| Crystal | System | Theory | Remark | Result |
|---|---|---|---|---|
| bare non-crystalline Al<sub>2</sub>O<sub>3</sub> | N atom (bonded to H and 2 C, and to Al of the surface) of intact adsorbed HNMe2, coverage 0.90 per nm² | HSE06 ΔSCF on r2SCAN+rVV10 geometries | one small patch, and a learned potential made the glass | N 1s core ionization energy (relative to the vacuum level of the surface with no adsorbate, calibrated using one experimental peak) 406.89 eV |
| bare InP(110) | N atom (in C6H18N3Ti; bonded to 2 C and Ti, and to In of the surface) of the adsorbed product of the step Ti(NMe2)4 → Ti(NMe2)3* + NMe2*, coverage 0.68 per nm² | r2SCAN ΔSCF on r2SCAN+rVV10 geometries | its lab check passed, but had no case like this; the product may have lower forms | N 1s core ionization energy (relative to the vacuum level of the surface with no adsorbate, calibrated using one experimental peak) 403.46 eV |
| pristine β-Si<sub>3</sub>N<sub>4</sub>(10-10) | surface N atom (bonded to H and 2 Si; level with the adsorbate-free surface's top heavy atom) beside reacted HCl (split into Cl (on Si) and H (on N)), coverage 0.76 per nm² | HSE06 ΔSCF on r2SCAN+rVV10 geometries | its lab check passed, but had no case like this; other products may be lower | N 1s core ionization energy (relative to the vacuum level of the surface with no adsorbate, calibrated using one experimental peak) 403.43 eV; binding energy offset of the nitrogen 1s photoemission peak from the substrate's own peak -0.16 eV |
| Si<sub>0.5</sub>Ge<sub>0.5</sub>(100)-(2×1) with the dangling bond of every dimer atom saturated by one H | N atom (in C6H18N3Ti; bonded to 2 C and Ti; one of 3 alike) of the adsorbed product of the step Si-H* + Ti(NMe2)4 → Si-Ti(NMe2)3* + HNMe2, coverage 0.82 per nm² | PBEsol ΔSCF on r2SCAN+rVV10 geometries | its lab check passed, but had no case like this; one random arrangement of the alloy; the product may have lower forms | N 1s core ionization energy (relative to the vacuum level of the surface with no adsorbate, calibrated using one experimental peak) 403.04 eV |
| α-cristobalite SiO<sub>2</sub>(101) with a surface NH<sub>2</sub> density of 4.9 nm⁻² | surface N atom (bonded to H and Si, and to Al of the adsorbate; level with the adsorbate-free surface's top heavy atom) beside the adsorbed product of the step N-H* + AlCl3 → N-AlCl2* + HCl, coverage 0.61 per nm² | PBEsol ΔSCF on r2SCAN+rVV10 geometries | its lab check passed, but had no case like this; one of several forms of this termination; the surface is metastable, as it has a lower form; the product may have lower forms | N 1s core ionization energy (relative to the vacuum level of the surface with no adsorbate, calibrated using one experimental peak) 401.98 eV |
| symmetrically dimerized bare diamond(100)(2×1) surface | N atom (bonded to 2 C) of intact adsorbed pyridine, coverage 0.99 per nm² | PBEsol ΔSCF on r2SCAN+rVV10 geometries | less sure, as electrons probably drifted into a level that the hole pulls down | N 1s core ionization energy (relative to the vacuum level of the surface with no adsorbate, calibrated using one experimental peak) 403.86 eV |
| (010)-oriented monoclinic HfO<sub>2</sub> between two (001)-oriented TiN electrodes | N atom (bonded to 5 Ti at 2.01 to 2.11 Å; 2.2 Å from the defect's centre; 2.0 Å into the electrode from the electrode's outer plane) at a Ti vacancy (4.2 Å into the electrode from the electrode's outer plane) in a stack | PBEsol ΔSCF on r2SCAN geometries | atoms' shifts narrowly missed their lab check; one small model of the interface; the stack has a lower, rebuilt form | N 1s BE (vs. E<sub>F</sub>, calibrated to one measured line) 396.85 eV; E<sub>B</sub>(N 1s) − mean E<sub>B</sub>(N 1s, defect-free electrode interior) -0.41 eV; initial-state term of the N 1s XPS chemical shift, measured from the mean peak position within the electrode of the model without the defect -0.38 eV; N 1s BE shift due to core-hole screening, relative to the mean line inside the electrode with the defect absent -0.03 eV |
| amorphous HfO<sub>2</sub> capacitor with TaN(001) electrodes and 4.8 excess O atoms per nm² | N atom (bonded to 6 Ta at 2.17 to 2.30 Å; 3.1 Å from the defect's centre; 2.2 Å into the electrode from the electrode's other outer plane) at an N vacancy (4.4 Å into the electrode from the electrode's outer plane) in a stack | PBEsol ΔSCF on r2SCAN geometries | atoms' shifts narrowly missed their lab check; one small model of the interface; the stack has a lower, rebuilt form | N 1s BE (vs. E<sub>F</sub>, calibrated to one measured line) 398.36 eV; E<sub>B</sub>(N 1s) − mean E<sub>B</sub>(N 1s, defect-free electrode interior) 0.06 eV; initial-state term of the N 1s XPS chemical shift, measured from the mean peak position within the electrode of the model without the defect 0.04 eV; N 1s BE shift due to core-hole screening, relative to the mean line inside the electrode with the defect absent 0.02 eV |
| Ta<sub>2</sub>O<sub>5</sub> (amorphous, 4.7 surface OH per nm²) | N atom (in C8H19N2Ta; bonded to C and Ta) of the adsorbed product of the step O-H* + O-Ta(NtBu)(NEt2)2* → (O)2Ta(NtBu)(NEt2)* + HNEt2 (earlier: Ta(NtBu)(NEt2)3 binds at O-H and loses NEt2 as HNEt2), coverage 0.79 per nm² | PBEsol ΔSCF on r2SCAN+rVV10 geometries | its lab check passed, but had no case like this; one small patch, and a learned potential made the glass; the surface is metastable, as it has a lower form; the product may have lower forms | N 1s core ionization energy (relative to the vacuum level of the surface with no adsorbate, calibrated using one experimental peak) 401.22 eV |
| clean (100) facet of the cubic polymorph of TaN (distorted structure) | surface N atom (bonded to 5 Ta, and to Mg of the adsorbate; 0.5 Å below the adsorbate-free surface's top heavy atom) beside intact adsorbed MgCp2, coverage 0.65 per nm² | PBEsol ΔSCF on r2SCAN+rVV10 geometries | its lab check passed, but had no case like this; the thin slab distorts; the surface is metastable, as it has a lower form; partly dissociated, with a bond stretched by over 18%; the slab is probably too thin, so it may be 0.4 eV off | N 1s binding energy (referenced to the Fermi level, calibrated to one measured line) 397.79 eV; binding energy offset of the nitrogen 1s photoemission peak from the substrate's own peak -0.85 eV |